DFT results

Within DLPNO-CCSD(T)/CBS//B3LYP-D4 plus ωB97M-V/SMD solvation, water attack on the SiN_x model cluster Si(OH)3-NH2 in the aqueous phase with rupture of the Si–N bond (3 additional explicit water molecules, pure water, associative mechanism) (remark: this method missed its lab check; the change with temperature is unreliable; ωB97M-V's Si-N barriers are far below those from measured etch rates) is found to have a log₁₀(k_TST/s⁻¹) per bond (pure H₂O, 80 °C) of 2.2 and a log₁₀(k_TST/s⁻¹) per bond (pure H₂O, 160 °C) of 2.6.
Within LC-ωPBE-D3(BJ)/SMD//B3LYP-D4, F⁻-induced Sn–O bond scission in the SnO2 model cluster Sn(OH)3-OSn(OH)3 in water (with 4 extra explicit water molecules and 1 M etchant, route where the new group first attaches to the metal) (remark: this method missed its lab check; the change with temperature is unreliable; the metal has fewer neighbors than in many solids, so may react far more easily than its film; the metal may hold too few waters; ωB97M-V's barriers on metals are below measured ones; forms with a further bridge, which can be much lower, were left out) is found to have a log10(k_Eyring/s⁻¹) per bond at 80 °C with 1 mol/L etchant of 5.0.
the Si-H cleavage reaction between F⁻(aq) and the Si(GeH3)3-H cluster model of SiGe (associative pathway, 3 additional explicit waters, etchant concentration 1 mol/L) was studied in r2SCAN-D4/SMD//B3LYP-D4 (remark: this method missed its lab check; the change with temperature is unreliable), where its log10(k_Eyring/s⁻¹) per bond at 80 °C with 1 mol/L etchant equals -5.1.
the H3PO4-facilitated splitting of the Si–N linkage of Si(NH2)2(OH)-NH2 (a molecular model of silicon nitride) by water in aqueous media (associative pathway, 3 additional explicit waters, etchant concentration 1 mol/L) was studied in LC-ωPBE-D3(BJ)/SMD//B3LYP-D4 (remark: this method missed its lab check; the change with temperature is unreliable; ωB97M-V's Si-N barriers are far below those from measured etch rates), where its log10(k_Eyring/s⁻¹) per bond at 80 °C with 1 mol/L etchant equals 7.1 and its log10(k_Eyring/s⁻¹) per bond at 160 °C with 1 mol/L etchant equals 8.3.
Within ωB97M-V/C-PCM//B3LYP-D4, the aqueous oxidation of the Si-Si bond of Si(OH)F-Si on an edge of a ten-atom cage cut from silicon and capped with H, as on a (100) face (a cluster model of silicon) by peracetic acid (extra explicit H2O: 3, etchant: 1 mol/L, reaction type: multistep oxidation) (remark: this method missed its lab check; the change with temperature is unreliable) is found to have a log10(k_Eyring/s⁻¹) per bond at 80 °C with 1 mol/L etchant of -1.9.
the aqueous cleavage of the Hf-O bond of Hf(OH)2F-OHf(OH)3 (a cluster model of HfO2) by acid hydrolysis with H3O⁺ (3 further explicit waters, etchant at 1 mol/L, hydrolysis) was studied in PBE0-D3(BJ)/SMD//B3LYP-D4 (remark: this method missed its lab check; the change with temperature is unreliable; the metal has fewer neighbors than in many solids, so may react far more easily than its film; the metal may hold too few waters; ωB97M-V's barriers on metals are below measured ones; forms with a further bridge, which can be much lower, were left out), where its log10(k_Eyring/s⁻¹) per bond at 80 °C with 1 mol/L etchant equals 4.1 and its log10(k_Eyring/s⁻¹) per bond at 160 °C with 1 mol/L etchant equals 5.5.
Within PBE0-D3(BJ)/SMD//B3LYP-D4, the aqueous cleavage of the Si-O bond of Si(OH)F2-OSiH3 (a cluster model of SiO2) by H2O2 (keeping its O-O bond) (3 further explicit waters, etchant at 1 mol/L, associative path) (remark: this method missed its lab check; the change with temperature is unreliable) is found to have a log10(k_Eyring/s⁻¹) per bond at 80 °C with 1 mol/L etchant of 0.7.
Si-O bond breaking by OH⁻(aq) in SiO2 modeled as a Si(OH)2F-OSi(OH)3 cluster (no further explicit waters, etchant at 1 mol/L, associative path) was studied in LC-ωPBE-D3(BJ)/SMD//B3LYP-D4 (remark: this method missed its lab check; the change with temperature is unreliable; with so few waters the separated reactants lie too high, so the etchant seems too reactive), where its log10(k_Eyring/s⁻¹) per bond at 80 °C with 1 mol/L etchant equals 6.7.
Si-O bond breaking by HF2⁻(aq) in SiO2 modeled as a Si(OSiH3)(OH)2-OH cluster (associative pathway, 3 additional explicit waters, etchant concentration 1 mol/L) was studied in r2SCAN-D4/SMD//B3LYP-D4 (remark: this method missed its lab check; the change with temperature is unreliable), where its log10(k_Eyring/s⁻¹) per bond at 80 °C with 1 mol/L etchant equals 5.8.
Within DLPNO-CCSD(T)/CBS//B3LYP-D4 plus ωB97M-V/SMD solvation, the aqueous reaction SiF3-NHSiH3 + F⁻ + NH4⁺ (Si–N cleavage, silicon nitride cluster model) (3 more waters included explicitly, 1 mol dm⁻³ etchant with its components already associated, proceeds associatively) (remark: this method missed its lab check; the change with temperature is unreliable; ωB97M-V's Si-N barriers are far below those from measured etch rates) is found to have a log₁₀(k_TST/s⁻¹) per bond (80 °C, [preassociated etchant] = 1 M) of 6.2.
Within ωB97M-V/C-PCM//B3LYP-D4, the aqueous cleavage of the Ge-O bond of GeH2(GeH3)-OH (a cluster model of germanium) by HF with H3O⁺ (3 further explicit waters, etchant at 1 mol/L, its parts already together, associative path) (remark: this method missed its lab check; the change with temperature is unreliable; rough, as its top isn't a saddle) is found to have a log₁₀(k_TST/s⁻¹) per bond (80 °C, [preassociated etchant] = 1 M) of 7.4.
Within PBE0-D3(BJ)/SMD//B3LYP-D4, the wet-etch step in which HF in water breaks the In-N bond of the InN cluster model InCl2(H2O)-NH2 (with 3 extra explicit water molecules and 1 M etchant, route where the new group first attaches to the metal) (remark: this method missed its lab check; the change with temperature is unreliable; the metal has fewer neighbors than in many solids, so may react far more easily than its film; the metal may hold too few waters; ωB97M-V's barriers on metals are below measured ones) is found to have a log10(k_Eyring/s⁻¹) per bond at 80 °C with 1 mol/L etchant of 4.3.
the aqueous cleavage of the Si-Cl bond of SiH(SiH3)2-Cl (a cluster model of silicon after a halogen's etch) by HF (3 further explicit waters, etchant at 1 mol/L, associative path) was studied in LC-ωPBE-D3(BJ)/SMD//B3LYP-D4 (remark: this method missed its lab check; the change with temperature is unreliable), where its log10(k_Eyring/s⁻¹) per bond at 80 °C with 1 mol/L etchant equals 6.4.
Si–H bond scission by HCl(aq) in the SiH(SiH3)2–H cluster model of Si (microsolvated by 3 additional H2O, c(preassociated etchant) = 1 mol/L, direct path without an adduct) was studied in ωB97M-V/C-PCM//B3LYP-D4 (remark: this method missed its lab check; the change with temperature is unreliable), where its log₁₀(k_TST/s⁻¹) per bond (80 °C, [preassociated etchant] = 1 M) equals -4.3.
Within r2SCAN-D4/SMD//B3LYP-D4, the aqueous cleavage of the Si-N bond of Si(NHSiH3)2(NH2)-NH2 (a cluster model of silicon nitride) by HF2⁻ (3 further explicit waters, etchant at 1 mol/L, associative path) (remark: this method missed its lab check; the change with temperature is unreliable; ωB97M-V's Si-N barriers are far below those from measured etch rates) is found to have a log10(k_Eyring/s⁻¹) per bond at 80 °C with 1 mol/L etchant of 7.3.
Within LC-ωPBE-D3(BJ)/SMD//B3LYP-D4, the aqueous cleavage of the Hf-O bond of Hf(OH)3-OHf(OH)3 (a cluster model of HfO2) by F⁻ (3 further explicit waters, etchant at 1 mol/L, a path on which the metal first binds the new group) (remark: this method missed its lab check; the change with temperature is unreliable; the metal has fewer neighbors than in many solids, so may react far more easily than its film; the metal may hold too few waters; ωB97M-V's barriers on metals are below measured ones; forms with a further bridge, which can be much lower, were left out) is found to have a log10(k_Eyring/s⁻¹) per bond at 80 °C with 1 mol/L etchant of 5.0.
the aqueous cleavage of the Si-Si bond of Si(SiH3)(PH2)(OH)-SiH3 (a cluster model of silicon with phosphorus) by HF (associative pathway, 3 additional explicit waters, etchant concentration 1 mol/L) was studied in DLPNO-CCSD(T)/CBS//B3LYP-D4 plus ωB97M-V/SMD solvation (remark: this method missed its lab check; the change with temperature is unreliable), where its log10(k_Eyring/s⁻¹) per bond at 80 °C with 1 mol/L etchant equals -4.1.
the aqueous cleavage of the Si-N bond of Si(NH2)3-N(CH3)SiH3 (a cluster model of SiCN) by water (helped by H3PO4) (3 further explicit waters, etchant at 1 mol/L, associative path) was studied in LC-ωPBE-D3(BJ)/SMD//B3LYP-D4 (remark: this method missed its lab check; the change with temperature is unreliable; probably overstates the barrier, as another protonated group would leave first; rough, as its top isn't a saddle; B3LYP-D4 and ωB97M-V disagree, so the saddle may be misplaced; ωB97M-V's Si-N barriers are far below those from measured etch rates), where its log10(k_Eyring/s⁻¹) per bond at 80 °C with 1 mol/L etchant equals 0.2 and its log10(k_Eyring/s⁻¹) per bond at 160 °C with 1 mol/L etchant equals 2.5.
Within r2SCAN-D4/SMD//B3LYP-D4, the aqueous cleavage of the Si-As bond of Si(OH)3-AsH2 (a cluster model of arsenic-doped silicon) by water (3 additional explicit water molecules, pure water, associative mechanism) (remark: this method missed its lab check; the change with temperature is unreliable) is found to have a log₁₀(k_TST/s⁻¹) per bond (pure H₂O, 80 °C) of 1.6 and a log₁₀(k_TST/s⁻¹) per bond (pure H₂O, 160 °C) of 2.4.
Within LC-ωPBE-D3(BJ)/SMD//B3LYP-D4, Ge-Si bond breaking by HF2⁻(aq) in SiGe modeled as a GeH3-SiH3 cluster (reactants plus 3 explicit H2O, etchant conc. 1 M, direct non-adduct route) (remark: this method missed its lab check; the change with temperature is unreliable; ωB97M-V's barriers for Ge and SiGe are far above those from measured etch rates) is found to have a log10(k_Eyring/s⁻¹) per bond at 80 °C with 1 mol/L etchant of -14.3.
the attack of aqueous HO2⁻ on the Si model cluster SiH(SiH3)2-SiH3 that splits the Si–Si bond while preserving the anion's O–O linkage (associative pathway, 3 additional explicit waters, etchant concentration 1 mol/L) was studied in DLPNO-CCSD(T)/CBS//B3LYP-D4 plus ωB97M-V/SMD solvation (remark: this method missed its lab check; the change with temperature is unreliable), where its log10(k_Eyring/s⁻¹) per bond at 80 °C with 1 mol/L etchant equals -2.1.
Within r2SCAN-D4/SMD//B3LYP-D4, aqueous Si-O bond rupture in the Si(NH2)2(OH)-OSiH3 cluster model of Si oxynitride with HF as the etching species (associative pathway, 3 additional explicit waters, etchant concentration 1 mol/L) (remark: this method missed its lab check; the change with temperature is unreliable; probably overstates the barrier, as another protonated group would leave first) is found to have a log10(k_Eyring/s⁻¹) per bond at 80 °C with 1 mol/L etchant of 3.3.
Within LC-ωPBE-D3(BJ)/SMD//B3LYP-D4, the aqueous cleavage of the Mo-O bond of MoO2(OH)-OMoO2OH (a cluster model of MoO3) by F⁻ (3 further explicit waters, etchant at 1 mol/L, a path on which the metal first binds the new group) (remark: this method missed its lab check; the change with temperature is unreliable; the vibrations don't confirm a saddle; the metal has fewer neighbors than in many solids, so may react far more easily than its film; the metal may hold too few waters; ωB97M-V's barriers on metals are below measured ones; forms with a further bridge, which can be much lower, were left out) is found to have a log10(k_Eyring/s⁻¹) per bond at 80 °C with 1 mol/L etchant of 9.0.
Within ωB97M-V/C-PCM//B3LYP-D4, the aqueous oxidation of the Si-Si bond of Si(SiH3)(OH)2-SiH3 (a cluster model of silicon) by peracetic acid with HF (3 additional explicit water molecules, 1 M preassociated etchant, stepwise oxidation) (remark: this method missed its lab check; the change with temperature is unreliable) is found to have a log₁₀(k_TST/s⁻¹) per bond (80 °C, [preassociated etchant] = 1 M) of -1.2.